Simulation summary

gallium zinc oxide (amorphous, 1 Ga per 2 Zn), Zn atom (neighbours O at 1.93, 1.93, 2.02 and 2.06 Å; nearest metal Ga at 2.85 Å; 5.6 Å from the defect) at an O vacancy (charge +1; the missing O was bonded to 1 Ga and 3 Zn; nearest metals Ga at 1.6 Å, Zn at 2.3 Å, Zn at 2.4 Å, Zn at 2.5 Å and Ga at 3.5 Å) by LAK on r2SCAN geometries (remark: a learned potential made the glass; this form is never the stable one in HSE06) => net s spin on the atom (in its PAW sphere) 0.002 electrons, net p spin on the atom (in its PAW sphere) 0.002 electrons, net d spin on the atom (in its PAW sphere) 0.001 electrons
substitutional nitrogen impurity (N_O) in amorphous In-Ga-Zn-O of composition In:Ga:Zn = 5:1:6, on O site, pre-defect bond distances to Ga/In/In = 1.82/2.15/2.16 Å by DD-PBE0 (remark: a learned potential made the glass; not checked against measurements, and a related check on crystals missed; a single hole may be bound too weakly; one site in one model; may include the glass's own relaxation) => effective correlation energy U -0.09 eV